## MgAl2TeO6 (space group C2/c)
r2SCAN meta-GGA results
enthalpy of formation: -2.54 eV/atom

## NaTlPb2I6 (space group R3)
r2SCAN+rVV10 results
minimum sodium–iodine bond distance d_min: 3.18 angstrom
minimum lead–iodine bond distance d_min: 3.18 angstrom
minimum thallium–iodine bond distance d_min: 3.39 angstrom

## BaSr2Al2Sn2 (space group Immm)
r2SCAN meta-GGA results
bulk modulus: 38 GPa

## Mg3Pt2Zn4 (space group P-3m1)
r2SCAN meta-GGA results
minimum magnesium–zinc bond distance d_min: 2.64 angstrom
minimum platinum–zinc bond distance d_min: 2.67 angstrom

## YScAl2 (space group P4/mmm)
r2SCAN meta-GGA results
principal EFG component V_zz at the Y site: -0.74 ×10²¹ V/m²
η_Q(Y): 0.00
principal EFG component V_zz at the Sc site: 0.57 ×10²¹ V/m²
η_Q(Sc): 0.00
absolute value of the nuclear quadrupole coupling constant of scandium: 3.02 MHz
Sc NQR frequency ν_NQR (highest line): 0.646 MHz

## CrRh6In5 (space group Cmmm)
r2SCAN meta-GGA results
maximum ρλ over the transport axes: 31.8 ×10⁻¹⁶ Ω m²

## BaCa2VF8 (space group P2/m)
r2SCAN+U results
hole effective density of states (Nv) at 300 K: 6.1e+20 cm^-3
energy separation to the next valence band of the same spin: 0.30 eV

## V(SeO3)2 (space group P21/c)
r2SCAN+U results
stiffness coefficient c44: 52.3 GPa
stiffness coefficient c55: 31.8 GPa
stiffness coefficient c66: 16.1 GPa
stiffness coefficient c15: 4.5 GPa
stiffness coefficient c25: 3.9 GPa
stiffness coefficient c35: 5.0 GPa